First-principles data

DD-PBE0 run on interstitial N2 molecule in 4:1:1 amorphous In-Ga-Zn oxide (ratio In:Ga:Zn), at a site beside a void where it rests at charge 0 as an N2 molecule, with N bonded to In at 2.41 Å, and N bonded to no metal, Fermi level at the conduction band minimum, against N2 gas (remark: a learned potential made the glass; not checked against measurements; without dispersion; one site in one model) finished: formation energy (charge 0) = 1.01 eV
rev-vdW-DF2 run on NH on the Si-terminated (10-12) surface of TaSi2 (remark: this method missed its lab check; the surface itself rearranges) finished: formation energy (against NH3(g) and H2(g)) = -1.12 eV
DFT-r2SCAN run on amorphous In-Ga-Zn oxide (In:Ga:Zn = 2:1:1), O atom (bonded to 3 In; 2.70 Å from the defect) at interstitial H (charge -1; as H on metal; nearest metals In at 1.7 Å, In at 2.1 Å, Zn at 2.5 Å, In at 3.2 Å and In at 3.4 Å) (remark: not checked against measurements; a learned potential made the glass; usually not the lowest form at this charge; includes a lasting rearrangement of the glass; without the cell's charged background, about 0.2 eV higher per unit of positive charge; with the core hole its sign may differ) finished: initial-state O 1s binding-energy shift (relative to its element's mean in the defect-free film) = -0.46 eV, initial-state O 1s binding-energy shift (relative to the same atom without the defect) = -0.10 eV
ωB97X-D3(BJ) run on gaseous CH3CHF⁺, singlet, cation of: 1-fluoroethyl radical finished: zero-point energy = 1.494 eV, lowest harmonic wavenumber = 118 cm-1, highest harmonic wavenumber = 3203 cm-1
harmonic transition-state theory on optB88-vdW//rev-vdW-DF2 run on reaction HI* → H* + I* on Al-terminated θ-CuAl2(001) precovered with 10.9 F per nm², 1.46 nm² cell (remark: the same calculation in rev-vdW-DF2 missed its lab check on clean surfaces' barriers; the surface itself rearranges; the layer has a lower arrangement that the search missed; counts from the reactant's rearranged layer; the top may be too high, as its layer is in a higher form than the reactant's; the search may have missed a lower arrangement of the layer; may include a further rebuilding of the surface; only an estimate, as no saddle converged) finished: log10 of the backward rate constant in s⁻¹ (300 °C, per site at unit coverages) = -5.0
DFT-r2SCAN run on interstitial N at the metastable form of the coincidence interface of NiAl(110) with N-terminated wurtzite AlN(000-1), one solute atom per 0.93 nm², matched at 8:11 surface cells, rotated by 12.4°, AlN strained by 3.7% and -2.7% (remark: not checked against measurements; an idealized interface, with no sites tried inside the AlN; the clean interface may be only metastable; the conductor would break within itself first; the fracture surfaces are metastable; includes a transfer of charge that parted faces wouldn't have) finished: free-surface segregation energy from an interstitial site in bulk NiAl (negative if bound) (solute on the AlN fracture surface) = -1.54 eV
transition-state theory on r2SCAN+rVV10 run on Ru (0001), bare, bis(ethylcyclopentadienyl)ruthenium adsorbed on a full inhibitor layer of acetylacetone (enol) (bound by Hacac → C5H7O2* + ½ H2; 2.5 per nm²), less one molecule per cell,, 1.57 nm² cell, gas at 10 Pa (remark: not checked against measurements; with estimated vibrations) finished: log10 of the equilibrium fractional coverage by the intact molecule, ignoring reactions (250 °C) = -4.4
rev-vdW-DF2 run on BCl3* dissociation to BCl2* + Cl* at the (211) surface of rhodium (remark: not checked against measurements) finished: reaction energy (each species adsorbed separately) = -0.94 eV
DFT-HSE06 run on diamond cubic Si, Mg_Si defect, charge 0, spin 1, about C3v symmetry, nucleus: Si with 4 Si at 2.35 to 2.36 Å, 5.81 Å from the atom with the most spin, mean of 6 alike finished: net spin on the atom (in its Voronoi cell) = 0.015 electrons, net s spin on the atom (in its PAW sphere) = 0.001 electrons, net p spin on the atom (in its PAW sphere) = 0.006 electrons, net d spin on the atom (in its PAW sphere) = 0.001 electrons
PBEsol on r2SCAN geometries run on Al on Ta's site in amorphous Ir45Ta55, mean over sites (remark: not checked against measurements; a learned potential made the glass; only 2 sites gave a value; sites were chosen for an easy hop of the host's atom) finished: binding energy to a neighbouring Ta vacancy (positive if they attract) = -0.22 eV, barrier to hop into a neighbouring Ta vacancy = 0.19 eV
DFT-r2SCAN run on amorphous oxide with a metal composition of In:Ga:Zn = 3:2:1, In atom (neighbours O at 2.11, 2.12, 2.13 and 2.23 Å; nearest metal Ga at 3.09 Å; 1.96 Å from the defect) with the most spin in its sphere at an O vacancy (charge +1; the missing O was bonded to 1 In, 2 Ga and 1 Zn; nearest metals In at 2.0 Å, Ga at 2.0 Å, Zn at 2.5 Å, Ga at 2.5 Å and Ga at 3.5 Å) (remark: not checked against measurements; a learned potential made the glass; this method's Ga and In couplings were 30 to 70% too small in two measured radicals; the isotropic part lacks core polarization; this form is never the stable one in HSE06) finished: isotropic ¹¹⁵In hyperfine coupling = 1672 MHz, principal ¹¹⁵In hyperfine value (smallest in size) = 1592 MHz, principal ¹¹⁵In hyperfine value (middle in size) = 1593 MHz, principal ¹¹⁵In hyperfine value (largest in size) = 1830 MHz
r2SCAN+rVV10 run on a-SiO2 (4.1 OH/nm²), surface Si atom (bonded to 3 O, and to O of the adsorbate; 1.2 Å below the adsorbate-free surface's top heavy atom) beside reacted MeCHO (inserted into a surface Si-O bond), coverage 0.69 per nm² (remark: one small patch, and a learned potential made the glass; the surface is metastable, as it has a lower form; other products may be lower) finished: bond length Si-O = 1.61 Å, bond length Si-O (to the adsorbate) = 1.64 Å
RPBE run on Ir (Fm-3m, #225), in compression along [110], other stresses relaxed (remark: past the first instability in r2SCAN) finished: true compressive stress (at 30% compressive strain) = 487.0 GPa
r2SCAN-D4//ωB97X-D3(BJ) run on gas-phase dissociative electron attachment e⁻ + BF3(SMe2) → BF2(SMe2) + F⁻ (remark: not checked against measurements) finished: thermochemical threshold energy at 0 K = 3.71 eV
PBEsol ΔSCF on r2SCAN+rVV10 geometries run on bare monoclinic HfO2(-111), surface Hf atom (bonded to 6 O, and to N of the adsorbate; 0.9 Å below the adsorbate-free surface's top heavy atom; one of 3 alike) beside the adsorbed product of the step HfCp(NMe2)3 → Hf(C5H5)(NMe2)2* + NMe2*, coverage 0.76 per nm² (remark: its lab check passed, but had no case like this; the product may have lower forms; less sure for a transition metal in a compound) finished: core-level Hf 4f7/2 binding-energy shift (relative to the substrate's own line) = -0.09 eV
optB88-vdW//rev-vdW-DF2 run on conversion of adsorbed Al(CH3)3Cl and adsorbed NiCl into adsorbed Al(CH3)2Cl and adsorbed Ni(CH3)Cl on Al/Ni-terminated NiAl(110) (remark: the same calculation in rev-vdW-DF2 missed its lab check; the path may rise further; only an estimate, as no saddle converged) finished: activation barrier from the separately adsorbed reactants = 0.38 eV